At the r2SCAN+rVV10 level, a gain peak (mostly the O-H stretch of hydrogen-bonded OH bonded to Hf and Si; the lower in wavenumber of 2 such) in the infrared difference spectrum (after less before, reacting groups only, field normal to the surface, 20 cm-1 line width) of the step O-H* + HfCl4 → O-HfCl3* + HCl on hydroxylated α-quartz SiO2(10-10) with 7.6 vicinal Si–OH per nm² (cell area 1.3 nm²) (remark: such values missed their lab check in r2SCAN+rVV10; the product may have lower forms) shows a harmonic wavenumber of 3365 cm-1.